{"formula": "LaFeSi", "sg": "P4/nmm", "case": "(100) surface, 6.1 Å film", "xc": "DFT-PBE", "remark": "doubtful: it includes the strain energy of another functional's geometry", "specific surface energy [J m-2]": 1.43}
{"formula": "ordered Sc₀.₆Al₀.₄N", "sg": "C2/m, No. 12", "case": "(100) surface, 4.4 Å film", "xc": "SevenNet-0 (machine-learned potential)", "specific surface energy [J m-2]": 2.55}
{"formula": "GeSc₂Se₂Te₂", "sg": "Imm2, No. 44", "case": "(100) surface, 5.6 Å film", "xc": "DFT-PBEsol", "specific surface energy [J m-2]": 0.21}
{"formula": "antifluorite sodium telluride", "case": "(110) surface, 10.4 Å film", "xc": "DFT-PBE", "specific surface energy [J m-2]": 0.27}
{"formula": "NbMo", "sg": "Cmmm", "case": "(010) surface, 11.5 Å film", "xc": "DFT-PBE", "specific surface energy [J m-2]": 2.47}
{"formula": "baddeleyite-type titanium dioxide", "case": "(010) surface, 7.3 Å film", "experiment": "TiO2 (rutile, P42/mnm): mean surface energy = 2.2 J/m² (surface enthalpy)", "xc": "RPBE", "remark": "doubtful: it includes the strain energy of another functional's geometry", "specific surface energy [J m-2]": 1.44}
{"formula": "lithium scandate", "sg": "P4₁2₁2, No. 92", "case": "(001) surface, 9.9 Å film", "xc": "DFT-r2SCAN", "specific surface energy [J m-2]": 1.35}
{"formula": "ZrTi₅N₆", "sg": "C2/m, No. 12", "case": "(100) surface, 19.2 Å film", "xc": "DFT (LDA)", "remark": "doubtful: it includes the strain energy of another functional's geometry", "specific surface energy [J m-2]": 2.05}